Computed values

Calculations on Li<sub>4</sub>MgGeO<sub>4</sub> in C2/m with DFT-PBEsol yield a lattice parameter along the a axis of 11.35 Å, a cell parameter along the b axis of 3.023 Å, a cell parameter along the c axis of 5.601 Å, a crystal density of 3.371 g/cm^3, an average nearest-neighbor distance of 1.970 Å and a β (conventional cell) of 104.7 degrees.
With PBE+U, we obtain for YNiBO<sub>4</sub> in Pnma a formation enthalpy of -2.81 eV/atom.
With DFT-PBE, we obtain for a 2D sheet of WTeO<sub>6</sub> (remark: doubtful) a workfunction of 8.88 eV.
Calculations on a 2D sheet of ordered W<sub>0.5</sub>Mo<sub>0.5</sub>S<sub>1.5</sub>Se<sub>0.5</sub> (+0.8% uniaxial strain in its plane, at right angles to a shortest lattice vector) with DFT-r2SCAN yield a CBM effective mass of 0.38 m0.
Calculations on ordered In<sub>0.25</sub>Ga<sub>0.75</sub>P in P-4m2 with DFT-PBEsol yield a V/N of 21.3 Å³ per atom.
Calculations on PbFCl-type CaHBr (+2% biaxial strain in the (001) plane) with SevenNet-l3i5+D3(BJ) (machine-learned potential) (remark: without LO-TO splitting) yield a highest Γ-point phonon frequency of 1151 cm⁻¹.
Calculations on hexagonal WO3 in P6/mmm with DFT-PBE yield a calculated E<sub>g</sub> (direct) of 1.363 eV. Measurements on WO3 (P21/c) find a smallest direct gap of 3.5 eV (direct optical gap, photoelectrochemical).
Calculations on rutile TiO<sub>2</sub> (+2.4% biaxial strain in the (001) plane, other dimensions held) with HSE03 yield a calculated energy band gap of 3.08 eV. When unstrained TiO2 (rutile, P42/mnm) is measured, the band gap is 3.02 eV.
Calculations on CdPbS<sub>2</sub> (cadmium lead sulfide) in R3m (on the lattice of CdHgS2) with PET-OMAD-S (machine-learned potential) (remark: without LO-TO splitting) yield a highest Γ-point phonon frequency of 333 cm⁻¹.
Calculations on layered LiCoO2 in R-3m (+0.5% uniaxial strain along [0001]) with DFT-PBE yield a lattice parameter along the a axis of 2.846 Å, a cell parameter along the c axis of 14.08 Å, a crystal density of 4.938 g/cm^3, an average nearest-neighbor distance of 1.978 Å, a shortest center-to-vertex distance in the Li coordination polyhedron of 2.112 Å and a longest Li–neighbour distance in the first coordination sphere of 2.112 Å. In the lab, unstrained LiCoO2 (layered rhombohedral, R-3m) shows a = 2.817, c = 14.045 Å. In the lab, unstrained LiCoO2 (layered, R-3m) shows a density of 5.1 g/cm³ (theoretical density).
With optB88-vdW, we obtain for IrSi2 in Fm-3m (-2.4% uniaxial strain along [001]) (remark: without LO-TO splitting) a highest Γ-point phonon frequency of 308 cm⁻¹.
With CHGNet 0.3.0 (machine-learned potential), we obtain for TiGeSi in F222 (+1.5% uniaxial strain along [100]) an energy difference ΔE with respect to the unstrained lattice of 0.822 meV per atom and an axial stress under uniaxial loading (tensile positive) of 1.314 GPa.
With PET-OMat-S (machine-learned potential), we obtain for TiTaAl<sub>6</sub> intermetallic in C2/m (-2% biaxial strain in the (001) plane) a V/N of 15.5 Å³ per atom.
Calculations on Y2Sc2InN5 in I4/mmm with PET-OMAD-S (machine-learned potential) (remark: without LO-TO splitting) yield a highest Γ-point phonon frequency of 643 cm⁻¹.
With PET-OMAD-S (machine-learned potential), we obtain for Fe3NiP4 in Pm (+3% uniaxial strain along [100]) a V/N of 11.3 Å³ per atom.
Calculations on ordered In<sub>0.2</sub>Ga<sub>0.4</sub>Al<sub>0.4</sub>P in Imm2 (-1.2% biaxial strain in the (010) plane) with vdW-DF-cx yield a calculated E<sub>g</sub> (direct) of 1.370 eV.